Computed values

LuScO2 (space group R-3m), S_{O}, 6.25% S doping; HSE06 hybrid DFT (remark: doubtful: the k-points may have missed a band edge, or a crossing of bands); calculated gap between filled and empty levels 0.026 eV
Mg3Zn4Se7 (space group R3m), Al_{Zn} (site 3 of 4), 25% Al doping; HSE06 hybrid DFT; calculated gap between filled and empty levels 0.000 eV
rhombohedral graphite (carbon) (space group R-3m); TM; calculated gap between filled and empty levels 0.000 eV
BiInSb2Te6 (space group P1); DFT-LDA; calculated gap between filled and empty levels 0.000 eV
strontium orthostannate (space group P42/ncm), vanadium incorporated on the Sn sublattice, 1-in-4 replacement; HSE06 hybrid DFT; calculated gap between filled and empty levels 3.059 eV; net spin moment of the cell 1 μB; largest spin moment on one atom 0.848 μB
AlB2P3 (space group P3m1), Ge_{P} (site 4 of 6), 1-in-18 replacement; MS2; calculated gap between filled and empty levels 0.000 eV
Mg6W3O14N (space group Cm), closely spaced impurity pair; DFT (PBEsol); calculated gap between filled and empty levels 0.850 eV
In6NP3As2 (space group Cm); HSE06 hybrid DFT; calculated gap between filled and empty levels 0.055 eV
Sn2Sb2Se5 (space group P-3m1); rVV10; calculated gap between filled and empty levels 0.022 eV
pyrite-type palladium pernitride; HSE06 hybrid DFT; calculated gap between filled and empty levels 0.141 eV
In6Ga2As7Sb (space group Cm), Sb_{In}^{0} (site 3 of 6), calculated in a cell of 48 atoms; r²SCAN0 (remark: doubtful: the moment doesn't fit the electron count, so bands are partly filled on this k-mesh); calculated gap between filled and empty levels 0.000 eV; net spin moment of the cell 1 μB; largest spin moment on one atom 0.086 μB
HfMoSb4 (space group Cm); r2SCAN meta-GGA; calculated gap between filled and empty levels 0.018 eV
MoW11S6Te18 (space group P31m); vdW-DF-cx; calculated gap between filled and empty levels 0.000 eV
NbVI6 (space group P-31m), I_{i}^{0}, calculated in a cell of 24 atoms; r²SCAN+D3(BJ)-ATM (remark: doubtful: the moment doesn't fit the electron count, so bands are partly filled on this k-mesh); calculated gap between filled and empty levels 0.000 eV
Hf3Sn2S7Se3 (space group P3m1), Sb substituting for Se (site 3 of 3), 1 in 9; DFT-LDA; calculated gap between filled and empty levels 0.000 eV
titanium trisulfide (space group P21/m); DFT-LDA; calculated gap between filled and empty levels 0.173 eV